Simulation summary

Calculations on MgZnSiAl2 [I4mm, tetragonal] (constrained to the MgZnGaAl2 lattice) with HSEsol yield a theoretical band gap of 0.0 eV.
With PBEsol, we obtain for U3Si2B2 [I4/mmm, tetragonal] a density of states within about 0.2 eV of the Fermi level of 1.628 states/eV per atom, a spin polarisation near the Fermi level of 8.73 % and a largest spin moment on one atom of 0.581 μB.
Calculations on Cs4Ca2Cl4IBr3 [Amm2] (-1% uniaxial strain along [010]) with PET-MAD-S 1.6 (machine-learned potential) yield a volume of 38 Å³ per atom.
Calculations on SbInO3 [Cm, monoclinic] with r²SCAN+rVV10 (remark: doubtful) yield a hole mass (harmonic mean over directions) of 1.916 m_e.
With r2SCAN, we obtain for Ga2Se2Te [R3m, rhombohedral] (constrained to the Sb2Se2Te lattice) a density of states within about 0.2 eV of the Fermi level of 0.337 states/eV per atom.
With PBEsol, we obtain for Co2IrSc [P4/mmm, tetragonal] a density of states within about 0.2 eV of the Fermi level of 1.390 states/eV per atom, a mean Fermi velocity of 2.716 10⁵ m/s, a shear modulus (Hill average) of 93.01 GPa, a Young's modulus (Hill average) of 243.8 GPa, an elastic constant C11 of 289.4 GPa and an elastic constant C12 of 191.0 GPa.
Calculations on C4H10N4O2 [P-1, triclinic] (external pressure of 1 GPa) with r²SCAN+D3(BJ) (remark: doubtful: the cells may differ in a second way, such as a distortion that only some of them made, so their differences needn't come from the stated change) yield a theoretical smallest direct gap of 5.434 eV.
Calculations on In4Fe3 [C2/m, monoclinic] (external pressure of 16 GPa) with PBEsol+DMFT yield a largest lasting moment of a d shell in the paramagnet of 1.246 μB, a largest instantaneous moment of a d shell of 2.051 μB and a mass enhancement of the quasiparticles of 2.901.
With MACE-MPA-0 (machine-learned potential), we obtain for Be2C3 [Pnnm] (remark: doubtful: it relaxed to a cell whose proportions differ from the given one's by over 8%) a bulk modulus of 136 GPa.
Calculations on Ni4Pt3Ge4 [P3m1, trigonal] with MACE-MPA-0 (machine-learned potential) yield a volume of 14 Å³ per atom.
With PBEsol, we obtain for Co4Mn3 [I4mm, tetragonal] (remark: doubtful: two programs disagree under PBEsol) a density of states within about 0.2 eV of the Fermi level of 1.355 states/eV per atom and an energy relative to the I4/mmm structure of 42.89 meV/atom.
With HSE06, we obtain for Cs3Ag2I [P4/mmm] (+1.5% uniaxial strain along [100]) a theoretical band gap of 0.4 eV.